{"formula": "fluorite-type CoSi2", "sg": "Fm-3m", "case": "+1.5% biaxial strain in the (001) plane, other dimensions held", "xc": "GFN1-xTB (tight binding)", "remark": "without LO-TO splitting", "highest-frequency Γ mode without LO–TO splitting [cm⁻¹]": 311}
{"formula": "L12 Pd3Sn", "xc": "r2SCAN", "wavenumber of the lowest-lying optical phonon at the Brillouin zone centre (negative if imaginary) [cm⁻¹]": 106.5}
{"formula": "LuAl3N4", "sg": "P3m1, #156", "xc": "PBEsol", "conduction-band effective mass [m_e]": 0.31}
{"formula": "Cs2Fe4GeO9", "sg": "C2, #5", "xc": "PBE+U", "ΔHf [eV/atom]": -1.77}
{"formula": "ordered Sn0.5Si1.5GeC", "sg": "Pm, #6", "xc": "MS2", "theoretical VBM–CBM gap [eV]": 0.00}
{"formula": "PdNiSi2", "sg": "P21, #4", "case": "+1% biaxial strain in the (010) plane", "xc": "PET-OMAD-S (machine-learned potential)", "atomic volume [Å³ per atom]": 12.7}
{"formula": "La2MnAlO6", "sg": "P4/mmm, #123", "xc": "HSEsol", "theoretical VBM–CBM gap [eV]": 0.00}
{"formula": "ordered PdSn0.5Ge0.5", "sg": "Pmn21, #31", "case": "-3% uniaxial strain along [100]", "xc": "LDA", "density of electronic states g(E) within roughly 0.2 eV on either side of the Fermi level [states/eV per atom]": 0.234, "applied uniaxial stress (σ > 0 for tension) [GPa]": -1.598}